When La in the symmetric tilt Σ3(111)/[1-10] GB of fcc Cu (1 solute atom per 0.66 nm²) is calculated with r2SCAN (remark: this method missed its lab check), the minimum segregation energy over all sites, relative to a substitutional site in bulk Cu (negative if bound) is 0.16 eV.